DFT-r2SCAN gives O-vacancy defect near the interface of an amorphous HfO2 film on amorphous InGaZn4O7 (2.7 Å into the amorphous InGaZn4O7 from interface 1, total charge +2, reaction: H in the O vacancy + H on a nearby anion → the vacancy + H2) (remark: one path at one site in one model; not checked against measurements) a forward barrier of 0.64 eV, a reverse barrier of 0.22 eV and a reaction energy (final less initial state) of 0.42 eV.
LAK ΔSCF on r²SCAN geometries predicts that a Ga atom (neighbours O at 1.82, 1.83, 1.87 and 1.89 Å; nearest metal Zn at 2.93 Å) in amorphous In-Ga-Zn oxide (In:Ga:Zn = 5:1:6) (defect-free, quenched sample 1) (remark: not checked against measurements; a learned potential made the glass) has a core-level Ga 2p binding-energy shift (relative to its element's mean in the defect-free film) of 0.18 eV.